- self-standing TiO2(111) film of 4 cationic layers derived from the bulk brookite structure, indexing cell 9.2 Å × 5.4 Å × 5.1 Å, H2O uptake of 4 per 74 Å² per side: r2SCAN+rVV10 (remark: not checked against measurements) mean d(M–O_2c) at the surface 1.84 Å, mean Bader charge of 2-coordinate oxygen at the surface -1.10 e, mean d(M–O_3c) at the surface 1.96 Å, mean Bader charge of 3-coordinate oxygen at the surface -1.18 e, mean OH–cation bond distance for surface OH with 1 cation neighbour 1.93 Å, average net charge from Bader analysis of surface OH coordinated to 1 metal center -0.61 e
- vacuum-separated ZrO2 (011) slab containing 8 cation planes and constructed from the non-centrosymmetric orthorhombic structure (space group Pca2_1), polarization axis c, -3% applied biaxial strain, adsorbate-free: r2SCAN+rVV10 (remark: not checked against measurements; it may have no barrier to the lower form; only metastable) avg. O bond length (O CN = 2, positive polar face) 2.01 Å, average Bader charge on O atoms bonded to 2 cations at the positively polarized surface -1.29 e, avg. O bond length (O CN = 3, positive polar face) 2.17 Å, average Bader charge on O atoms bonded to 3 cations at the positively polarized surface -1.34 e